Calculated properties

compound  symmetry  case  functional  remark  formation energy from the elements [eV/atom]  observed
Pt3YP  I4mm  -  GGA-PBEsol  -  -1.04  -
Sn4PdNi2  P1  -  GGA-PBEsol  -  -0.35  -
ZrPt7Ge2  I4/mmm  -  r²SCAN  -  -0.73  -
ordered MgS0.6Te0.2Se0.2  Imm2  -  MS2  doubtful: it includes the strain energy of another functional's geometry  -1.34  -
ordered La4PtSeTe1.5S0.5  C2/m  -  PET-MAD-S 1.6 (machine-learned potential)  -  -1.84  -
GaAg2Ca  Pnma  -  MACE-MPA-0 (machine-learned potential)  -  -0.33  -
ordered Sc3Hf0.5Zr0.5O  Cm  -  HSE  -  -1.21  -
Bi2Sb3GaTe9  Cm  -  rev-vdW-DF2  -  -0.15  -
ordered Ni5AlSe1.5S0.5  Amm2  -  r2SCAN+rVV10  -  -0.46  -
Cr23C6  Fm-3m  -  optB88-vdW  doubtful: it includes the strain energy of another functional's geometry  -0.11  formation enthalpy -328.44 kJ/mol (298 K)
PbCs2GeSb2  Cm  -  r²SCAN  -  -0.37  -
W3MoS4Te4  Cm  sheet, 1 layer  SOGGA  doubtful: it includes the strain energy of another functional's geometry  -0.51  -